Simulation summary

| crystal | space group | case | method | result |
|---|---|---|---|---|
| orthorhombic BeNa2SiO4 | #31 | - | r²SCAN | density 2.85 g/cm³; energy above competing phases 93 meV/atom; cohesive energy 5.33 eV/atom |
| orthorhombic Bi2PbRb2 | #72 | ISPIN = 1 | r²SCAN | density 5.54 g/cm³; cohesive energy 2.10 eV/atom |